We ran PBE on Bi1 Fe2 O6 Ti1 (R3) and found that its net magnetic moment μ is 0.0 μB/atom. We ran MACE-MPA-0 (machine-learned potential) on Ge1 Ni1 Pd1 Si1 (Pm) (remark: without LO-TO splitting) and found that its highest phonon wavenumber at q = 0 (without LO–TO splitting) is 349 cm⁻¹. We ran PBEsol on Hf1 O8 Ti1 Zr2 (I-42m) (+1.5% uniaxial strain along [110]) (remark: doubtful) and found that its average electron effective mass is 2.86 m_e. We ran PBE+D3(BJ) on Ba1 Sn2 Zn2 (P4/nmm) (+2% biaxial strain in the (001) plane, other dimensions held) (remark: doubtful) and found that its mean density of states in a window of roughly ±0.2 eV centred on EF is 0.316 states/eV per atom. When sphalerite-type CdTe is calculated with PBE, the average electron effective mass is 0.07 m_e. In the lab, it shows an electron mass of 0.11 m_e (298 K). We ran PBE+D3(BJ) on 2H β-GaSe and found that its a-axis lattice constant is 3.770 Å, its unit-cell parameter c is 15.94 Å, its mass per unit volume is 5.033 g/cm^3, its mean NN distance is 2.460 Å, its shortest Se nearest-neighbour distance is 2.476 Å and its maximum distance from Se to its first-shell neighbors is 2.476 Å. In the lab, it shows a = 3.759 Å (β (GaS type), β assignment uncertain) and a density of 5.03 g/cm³ (hexagonal). When Cu1 In1 O2 (P3m1) (at 4 GPa) is calculated with r2SCAN, the mean density of states in a window of roughly ±0.2 eV centred on EF is 0.412 states/eV per atom and the Fermi-surface average of vF is 1.936 10⁵ m/s. We ran PBEsol on Al1 B3 N4 (P3m1) (remark: without LO-TO splitting) and found that its highest phonon wavenumber at q = 0 (without LO–TO splitting) is 1204 cm⁻¹.